Calculated properties

Formula & Symmetry & Method & Surface energy [J/m²] \\
\hline
Ag$_3$BaCd$_2$(10-10) slab & No. 191 & r2SCAN meta-GGA & 0.7 \\